Calculated properties

r²SCAN, with independent particles predicts that intermetallic Sc₂Bi [P4/nmm] has a film extinction coefficient at 193 nm of 2.45 and a film RI at 193 nm of 1.51.

Meep, on r²SCAN gives Zr₂O (zirconium oxide) [P312] an extinction ratio of the wire grid at 365 nm of 27.2 dB and a TM transmittance of the wire-grid polarizer at 365 nm of 65 %.

r2SCAN predicts that GeIrS [P2₁/c] has a total magnetic moment per atom of 0.00 μB per atom.

r2SCAN gives Sc3Mg4Al [Immm] a density of 2.46 g cm⁻³, an energy relative to competing phases of 29 meV/atom, a cohesive energy of the solid of 2.95 eV per atom and a density of states at the Fermi energy of 0.67 per eV per atom.

r²SCAN+rVV10 gives LaY₃S₆ (lanthanum yttrium sulfide) [P2₁/m] an electron effective mass in the lightest direction of 0.45 m0, a m*_e along the heaviest axis of 1.42 m0, an energy separation to the next conduction band at the CBM of 0.95 eV, a closest approach in energy of the next band to the lowest conduction band in the vicinity of the CBM of 0.61 eV, an energy separation between the CBM and the opposite-spin conduction band edge of 0.00 eV and a m_h* along the lightest direction of 0.35 m0.

r2SCAN gives the (10-12) surface of Fe3Ni [P63/mmc] (remark: perhaps lowered by a distortion) a surface energy σ of 2.31 J/m².

r2SCAN gives AlSiAs [R3m] a shear elastic modulus of 50 GPa and a modulus of elasticity in tension of 124 GPa.

r2SCAN gives Tl₂Ag₂SnTe₄ (thallium silver tin telluride) [P2/c] an enthalpy of formation of -0.12 eV per atom.